Calculated properties

According to GFN1-xTB (tight binding), AlAs5Ga2In2 (space group Cm) (+0.5% [001] uniaxial strain) has a mean atomic volume of 24.1 A^3/atom. According to GGA-PBE, AlC2Ta (space group P4/mmm) has a mean atomic volume of 10.6 A^3/atom.